{"compound": "Ba4Zr3TiO12", "space_group": "I4mm", "method": "r2SCAN", "n (E ⊥ c)": 2.187, "refractive index for polarisation parallel to the c-axis": 2.176}
{"compound": "PbFCl-type PrOCl", "space_group": "P4/nmm, No. 129", "system": "hole-type charge carriers", "method": "HSE06", "thermopower S with 1e+18 carriers/cm³ at 600 K [uV/K]": 836, "thermopower S with 1e+19 carriers/cm³ at 600 K [uV/K]": 638, "thermopower S with 1e+20 carriers/cm³ at 600 K [uV/K]": 439, "thermopower S with 1e+21 carriers/cm³ at 600 K [uV/K]": 242}
{"compound": "Al₅O₃N₃", "space_group": "Pmm2, No. 25", "method": "r2SCAN", "remark": "signs depend on the cell's orientation", "piezoelectric constant e15 [C m⁻²]": 0.29, "piezoelectric constant e24 [C m⁻²]": -0.59, "piezoelectric constant e31 [C m⁻²]": 0.50, "piezoelectric constant e32 [C m⁻²]": -0.56, "piezoelectric constant e33 [C m⁻²]": -0.09}
{"compound": "CaInF₅", "space_group": "C2/c, No. 15", "system": "conduction-band electrons", "method": "HSE06 + SOC", "thermopower S with 1e+18 carriers/cm³ at 300 K [uV/K]": -435, "thermopower S with 1e+19 carriers/cm³ at 300 K [uV/K]": -242, "thermopower S with 1e+20 carriers/cm³ at 300 K [uV/K]": -85}
{"compound": "anti-Ruddlesden-Popper Ba₄Sb₂O", "system": "hole-type charge carriers", "method": "r²SCAN + SOC", "remark": "The undoped crystal's own electrons and holes change the coefficient by 10 μV/K or more up to 10¹⁸ per cm³ at 900 K, and the second set's often at heavier doping and lower temperature too. Those values hang on the gap, and on giving electrons and holes the same relaxation time. r2SCAN usually makes a gap too narrow. HSE06 gives these bands a gap of 0.95 eV", "maximum power factor divided by relaxation time at 900 K with a Seebeck coefficient magnitude of at least 100 μV/K [×10¹⁰ W/(m K² s)]": 16}
{"compound": "kesterite Cu₂ZnSiSe₄", "system": "calculated at 600 K", "method": "r2SCAN", "κL along a in a single 100 nm grain [W m⁻¹ K⁻¹]": 1.4, "lattice thermal conductivity κL of an individual 100 nm crystallite along the b axis [W m⁻¹ K⁻¹]": 1.4, "intragranular κ_lat along the c axis (grain size 100 nm) [W m⁻¹ K⁻¹]": 1.3}
{"compound": "briartite (Cu₂FeGeS₄)", "method": "r2SCAN", "lattice vibrational free energy at 50 K [meV per atom]": 39, "lattice vibrational free energy at 100 K [meV per atom]": 36, "lattice vibrational free energy at 200 K [meV per atom]": 20, "lattice vibrational free energy at 298 K [meV per atom]": -6, "lattice vibrational free energy at 600 K [meV per atom]": -126, "lattice vibrational free energy at 1000 K [meV per atom]": -345}
{"compound": "SrCo₆O₁₁", "space_group": "P6₃/mmc, No. 194", "system": "calculated at 300 K", "method": "r²SCAN+U", "lattice thermal conductivity κL in the a direction [W m⁻¹ K⁻¹]": 14, "b-axis lattice thermal conductivity [W m⁻¹ K⁻¹]": 14, "lattice thermal conductivity along [001] [W m⁻¹ K⁻¹]": 9.9}